Calculated properties

formula	symmetry	system	theory	calculated energy gap [eV]	expt.
Rh6IrFe2	C2/m, No. 12	(100) slab, 12.4-Å-thick slab	HSEsol	0.00	-
AlCrSe3	Cmc21, No. 36	-	MS-B86bl	0.89	-
NbTaS5	C2, No. 5	-	evGW0@r2SCAN	1.02	-
SbNS	P21/c, No. 14	-	TASK	1.90	-
SnPd2Sc	-	(10-10)-oriented film, roughly 12 angstroms thick, using the ordered phase's crystallographic axes, outermost palladium atoms replaced by silver	HSE06 hybrid DFT	0.00	-
Hg4ZnS5	I-4m2	(100) surface, 6.1 Å film	r2SCAN meta-GGA	1.24	-
ScBiTe	P4/nmm	-	HSE12s	0.00	-
Al3MoTi2Sc2	F222, No. 22	-	HSE06 hybrid DFT	0.00	-
RhNb	Pmma, No. 51	(110) slab, 3.7-Å-thick slab	HSE06 hybrid DFT	0.00	bulk RhNb (L1_0, P4/mmm): band gap = 0 eV (a metal, no gap)
Sc2RuZn2	I4/mmm	(101) surface, 12.6 Å film	HSE12s	0.00	-
MoCo3Ni4	I4/mmm	(100) surface, 3.5 Å film	HSE06 hybrid DFT	0.00	-
VMo3	Fm-3m	(110) surface, 8.7 Å film	HISS	0.00	-
AlGa2Ca	Pnma, No. 62	-	DFT (PBEsol)	0.00	-
Al2Fe3B2	Cmmm, No. 65	-	DFT (PBEsol)	0.00	-
RhRu5Ta6	-	(100)-oriented film, ~12 Å thick ({110} of the parent tetragonal lattice)	HSE06 hybrid DFT	0.00	-
beta-NaBH4	P42/nmc, No. 137	-	BEEF-vdW	6.67	-
YLaS3	P21/m, No. 11	-	WC	0.85	-
LaIrZn	-	(11-20) film, about 11 Å thick	N12	0.00	-
InGa3AlP5	Cm	(010) surface, 5.9 Å film	HSE06 hybrid DFT	1.22	-
Na2KP	Pmmn, No. 59	-	vdW-DF3-opt2	0.21	-
LaYPd2In4	Amm2	(010) surface, 6.8 Å film	r2SCAN meta-GGA	0.00	-
NiCoFe3	-	(11-20)-oriented film, around 7 angstroms thick, outermost iron swapped out for manganese	WC	0.00	-
BeZnTe2	P3m1	(11-20) surface, 4.1 Å film	HSE06 hybrid DFT	3.72	-
1T-Ta2CS2	-	-	HSE12	0.00	-